Simulation summary

## Bi2MgPdO6 in P21/c
DFT-r2SCAN results
electron density of states mass: 1.7 m_e
effective density of conduction states at 300 K: 5.4e+19 per cm³
distance to the next conduction band: 0.00 eV
hole mass: 2.5 m_e
hole density of states mass: 4.3 m_e
effective density of valence states at 300 K: 2.2e+20 per cm³

## TaMnRuPt in Pmmm
DFT-r2SCAN results
magnetic moment: 0.00 μB per atom